Calculated properties

crystal  space group  system  functional  remark  result
Au4CuZnGa2  P4/mmm  -  HSE06  -  computed Eg 0.00 eV
VOBr3  Aem2, No. 39  -  DD-RSH-CAM  -  computed direct band gap 4.498 eV
LiTiRhGe  F-43m  on the lattice of LiHfRhGe  PBEsol  -  computed Eg 1.04 eV
Mg3Y3PtAuAl  P-6, No. 174  -  r2SCAN  -  589 nm reflectivity 62.11 %; real part of the complex refractive index at 589 nm 2.431; extinction coefficient k at 589 nm 3.728; real part of the complex refractive index at 193 nm 1.138; extinction coefficient k at 193 nm 1.927
Ag7Ge  Fm-3m, No. 225  -  SOGGA  -  density of electronic states g(E) within roughly 0.2 eV on either side of the Fermi level 0.267 states/eV per atom
Pb2ZnTe3  Immm, No. 71  -  OFR2  -  density of electronic states g(E) within roughly 0.2 eV on either side of the Fermi level 0.085 states/eV per atom
Nb2MoO8  Cmm2, No. 35  -  SCAN  -  electron effective mass m* 1.48 m_e
V3Ru2  P4/mmm, No. 123  -  PBEsol  -  V/N 13.0 A^3/atom
In5GaP3Sb3  P3m1, No. 156  uniaxial strain ε = -1.2% along [0001]  HSE06  -  computed Eg 0.00 eV
MgCdZn2S4  R3m, No. 160  (0001)-plane biaxial strain: +0.75%  r2SCAN  -  V/N 21.9 A^3/atom
CsBe4As3  P4/mmm, No. 123  -  PBE0-1/3  -  computed Eg 2.17 eV
RuI3  P63/mcm, No. 193  [0001]–[1-100] shear strain: +1.5%  PBEsol+DMFT  -  computed Eg 0.00 eV
Al8SiCN4S2  Amm2, No. 38  -  MACE-MPA-0 (machine-learned potential)  -  V/N 13.9 A^3/atom
Pd3Au2Ga2  C2/m, No. 12  uniaxial strain ε = -2% along [001]  PET-OMAD-S (machine-learned potential)  doubtful: it relaxed to a cell whose proportions differ from the given one's by over 8%  V/N 15.5 A^3/atom
MoNi9As2  P4/mmm  +3.6% biaxial strain in the (110) plane  SevenNet-l3i5 (machine-learned potential)  -  strain energy per atom 23.18 meV per atom; average in-plane stress (tensile positive) 8.521 GPa
YInTa2O8  P2, No. 3  -  PBEsol  -  ΔEf -2.89 eV atom⁻¹
ScAuSnS3  Cmcm, No. 63  -  PET-OMat-S (machine-learned potential)  -  Hill-averaged shear modulus GH 21.39 GPa; VRH-averaged elastic modulus E 55.56 GPa; ν_VRH 0.299; longitudinal sound speed in the polycrystalline material 3.684 km/s; shear sound speed (polycrystalline) 1.974 km/s; Debye temperature ΘD from the average sound velocity 230.7 K
In6PAs5  R3, No. 146  -  HSE06  -  computed Eg 0.63 eV
CoNi5  P4/mmm, No. 123  +1.5% biaxial (001) strain at constant perpendicular cell length  HSE06  -  density of electronic states g(E) within roughly 0.2 eV on either side of the Fermi level 0.426 states/eV per atom; degree of spin polarisation around EF -55.39 %; maximum local spin moment 2.166 Bohr magnetons
HfVO4  P-421m, No. 113  in the unit cell of HfNbO4  r2SCAN  -  density of electronic states g(E) within roughly 0.4 eV on either side of the Fermi level 0.200 states/eV per atom; degree of spin polarisation around EF 99.98 %; maximum local spin moment 1.071 Bohr magnetons
ZrPt2S2Se4  Cm, No. 8  -  PET-OMat-S+D3(BJ) (machine-learned potential)  -  Hill-averaged shear modulus GH 23.30 GPa; VRH-averaged elastic modulus E 59.58 GPa; ν_VRH 0.278
Ca2LaIn9  I4/mmm, No. 139  I4/mmm ordering, 67% unlike pairs  HSE06  -  computed Eg 0.00 eV
TiRu2Ni3Al4  P4mm, No. 99  -  PBEsol  -  density of electronic states g(E) within roughly 0.2 eV on either side of the Fermi level 0.487 states/eV per atom
Hf5NbCo4  P4/mmm  -  PET-OMat-S (machine-learned potential)  -  lowest zone-center optical phonon frequency (negative if imaginary) 41.01 1/cm
Li2NbVTe4  P-6m2, No. 187  -  PBEsol  without LO-TO splitting  highest-frequency Γ mode without LO–TO splitting 337 1/cm
Ti3FeAl4  P4/mmm, No. 123  -  MACE-MPA-0 (machine-learned potential)  -  ΔEf -0.38 eV atom⁻¹
Cs2Tl2NiPdSe4  Pmm2, No. 25  -  r2SCAN  -  ΔEf -0.69 eV atom⁻¹
Mg2Co2Ga3  C2/m, No. 12  (001)-plane biaxial strain: -2%  PBEsol  -  density of electronic states g(E) within roughly 0.2 eV on either side of the Fermi level 0.560 states/eV per atom; strain energy per atom 5.223 meV per atom; average in-plane stress (tensile positive) -2.790 GPa
TaCu  P4/mmm, No. 123  -  r2SCAN  doubtful  average electron speed at the Fermi level 4.818 10⁵ m/s
InSbSSe2  P3m1, No. 156  uniaxial strain ε = +0.5% along [11-20]  rev-vdW-DF2  -  electron effective mass m* 0.15 m_e
CeGa  Cmcm  +2% biaxial strain in the (001) plane  vdW-DF-cx  -  net spin moment 0.47 Bohr magnetons per atom
MgIn2SnAs4  C2, No. 5  -  SCAN  doubtful: it includes the strain energy of another functional's geometry  energy difference ΔE with respect to the I-42m ordered configuration 4.328 meV per atom